Computed values

| Crystal | Space group | System | Theory | Remark | Result |
|---|---|---|---|---|---|
| aqueous-phase reaction between HF and GeF2(SiH3)2 forming GeF3(SiH3) and SiH4 | - | undissociated solutes at 1 mol L⁻¹ in pure water, no explicit solvent molecules | DLPNO-CCSD(T)/CBS//B3LYP-D4 plus ωB97M-V/SMD solvation | checked against only a few measurements; the continuum hydrates HF too weakly | Δ_rG(25 °C) -50.5 kJ/mol |
| gas-phase reaction RhCp(CO)2 + NH3 → Rh(NH2)(CO)2 + CpH | - | - | CCSD(T)//PBE0-D3(BJ) | not checked against measurements; the saddle lies below the separated products; the barrier from the reactants' complex may be much higher | Δ‡H (one step, 298 K, from separated reactants) 133.0 kJ/mol |
| Pca2₁ ZrO2 with 3.12% Be on cation sites, compensated by vacancies on 1.56% of O sites | - | ε_biax = -2%, (001) film, one Zr31BeO63 SQS, monodomain, axes: 1 long, 3 along P (P = 0 in fluorite) | r2SCAN | not checked against measurements; functionals disagree widely | piezoelectric coefficient e33 -1.50 C/m2 |
| amorphous SiO2 with 4.1 OH per nm² | - | reaction O-H* + SiH3Cl → O-SiH3* + HCl, 1.45 nm² cell, gas at 10 Pa | transition-state theory on rev-vdW-DF2//r2SCAN+rVV10 | this method missed its lab check on sticking probabilities; one patch of a glass that a learned potential made; the adsorbed and transition states count from slightly different forms of the surface; the reference surface relaxed to a lower form; the slab has a lower form | log10 of the net rate per site in s⁻¹ at 150 °C, ignoring competing reactions -6.6; log10 of the net rate per site in s⁻¹ at 250 °C, ignoring competing reactions -5.3; log10 of the net rate per site in s⁻¹ at 350 °C, ignoring competing reactions -4.4; log10 of the net rate per site in s⁻¹ at 450 °C, ignoring competing reactions -3.7 |
| fluorinated alpha-Al2O3(0001), 15.3 F/nm² | - | reaction Al(HCOO)* + F* + HCOOH(g) → Al(HCOO)2* + HF(g) at a top Al atom (originally bonded to 3 O and 3 F), 1.37 nm² supercell | rev-vdW-DF2//r2SCAN+rVV10 | not checked against measurements | reaction energy of the ligand's uptake 0.69 eV |
| diamond cubic Si | Fd-3m | O on Si's site, charge 0, C2v symmetry, local vibrational mode: the highest of 2, an asymmetric Si-O-Si stretch | r2SCAN | - | ν_harm 850 cm-1; vibrational wavenumber in the harmonic approximation using a cell with 64 sites and a single k point 834 cm-1; ¹⁸O-labelled mode wavenumber in the harmonic approximation (label replacing the ¹⁶O of the defect) 813 cm-1 |
| hexagonal Ru | P6_3/mmc, #194 | silicon as a solute on the (0001) face, silicon replacing a surface-layer ruthenium atom in the middle of the terrace, one solute per 8.1 Å of step, for the close-packed B step with a triangular microfacet on unreconstructed vicinal (01-19), terraces of mean width 10.5 Å separated by alternating A and B steps | PBEsol | converged only to about 0.04 eV | work function change relative to the clean surface -0.02 eV |
| bare Mo(110) | - | tricarbonyl(cycloheptatriene)molybdenum adsorbed on a full inhibitor layer of trimethoxy(propyl)silane (bound by Si(nPr)(OMe)3 → SiC5H13O2* + CH2O* + ½ H2; 2.0 per nm²), less one molecule per cell,, 1.54 nm² cell | optB88-vdW//r2SCAN+rVV10 | not checked against measurements; a structure isn't fully relaxed | ΔE_ads for the molecularly adsorbed state (negative = stable) -2.02 eV |
| wurtzite GaN with Sc on 16.7% of the cation sites, with the dopants confined to every second basal plane | - | stress-free, Ga40Sc8N48 cell | r2SCAN+rVV10 | not checked against measurements | kt² 3.5 % |
| 180° domain wall parallel to (21-30) in Zn0.750Mg0.250O (wurtzite, P6_3mc) | - | IDB* inversion domain boundary, kinks every 2½ unit cells, wall step by motion of these kinks, one realization of random disorder on 216 sites | LDA on r2SCAN+rVV10 geometries | not checked against measurements | domain-wall energy 202 mJ/m² |
| a free-standing (001) film of 8 cation layers cut from polar orthorhombic (Pca21) ZrO2 | - | polar axis c, 1×2 cell, with 1 × (O²⁻ added on the positive face and O²⁻ taken off on the negative face) per 53 Å² cell | r2SCAN+rVV10 | not checked against measurements | surface stress σ_s parallel to the 5.06 Å side of the cell (+ tensile, − compressive) 1.08 N/m; surface stress σ_s perpendicular to the 5.06 Å cell vector (negative if compressive) 1.24 N/m; magnitude of the shear component of the surface stress along the 5.06 Å axis 1.73 N/m |
| gaseous ZnCl2⁻ | - | doublet, anion of: zinc dichloride | ωB97X-D3(BJ) | - | center–ligand internuclear distance R(Zn–Cl) 2.279 angstrom; Cl-Zn-Cl bond angle 117 degrees |